Calculated properties

ScInAl2O6 (P-3m1), at 4 GPa by DD-RSH-CAM => calculated band gap 6.27 eV
Mo₂SeTe₃ (Pm), -1.5% strain applied along the [100] axis by vdW-DF2 => calculated band gap 0.00 eV
Ti₂Pt₂NiCuAl₂ (P-4m2), -3% strain applied along the [001] axis by hybrid DFT (HSE06) => calculated band gap 0.00 eV
MgPb₃Sn₂Te₆ (C2/m), under an applied pressure of 8 GPa by r2SCAN+rVV10 => calculated band gap 0.37 eV
1T-niobium ditelluride, -1.5% strain applied along the [1-100] axis by HSE06+D3(BJ) => calculated band gap 0.00 eV [experiment: unstrained NbTe2 (phase not stated): band gap 0 eV (metallic, no gap)]
aluminium telluride (Imm2) by PBE0 => calculated band gap 2.48 eV [experiment: Al2Te3 (phase not stated): band gap 2.5 eV]
AgBi₃O₆ (P2/m) by mBJ => calculated band gap 1.14 eV
Ca₂CoO₃ (P-3m1) by hybrid DFT (HSE06) (remark: doubtful) => calculated band gap 4.09 eV
V₂CuGa (P4/mmm) by DFT (r2SCAN) => calculated band gap 0.00 eV
SrLaCo₂N₂ (P-4m2) by DFT (LDA) => calculated band gap 0.00 eV
AlIn₃P₂AsSb (P1) by LAK => calculated band gap 1.32 eV
Zn₂Mg₂SeTe₃ (R3m), uniaxial strain ∥ [11-20]: +2%, transverse dimensions constant by hybrid DFT (HSE06) => calculated band gap 2.29 eV
PbAl2ZrO6 (P-3m1) by DFT (r2SCAN) => calculated band gap 1.03 eV
wurtz-stannite copper zinc silicon sulfide, +1.5% strain applied along the [001] axis by GW (G0W0 from r2SCAN) => calculated band gap 2.24 eV [experiment: unstrained Cu2ZnSiS4 (orthorhombic, wurtzite-derived, Pmn21): band gap 2.94 eV]
SrCaPI (R3m) by DFT (r2SCAN) => calculated band gap 1.95 eV
ScZrCoZn (P4mm) by DFT (PBEsol) => calculated band gap 0.00 eV
Cu₂GaBSe₄ (I-4) by GW (G0W0 from r2SCAN) => calculated band gap 1.75 eV
RuAu₃ (Pm-3m), at the lattice parameters of RuPt₃ by hybrid DFT (HSE06) => calculated band gap 0.00 eV
Al₃N₂P (P31m) by hybrid DFT (HSE06) => calculated band gap 2.27 eV
Sr₃STe₂ (P-3m1) by evGW0@r2SCAN => calculated band gap 3.21 eV
bismuth oxyselenide (I4/mmm) by r2SCAN0 => calculated band gap 2.03 eV
AuAs (Cmcm) by SOGGA => calculated band gap 0.00 eV
Cs₂MgPbSe₄ (I-42m), at the lattice parameters of Cs₂MgPbTe₄ by hybrid DFT (HSE06) => calculated band gap 1.88 eV
8H-silicon carbide, +3% strain applied along the [0001] axis by v2-sregTM => calculated band gap 1.73 eV [experiment: unstrained SiC (8H, P63mc): band gap 2.86 eV (indirect, exciton gap)]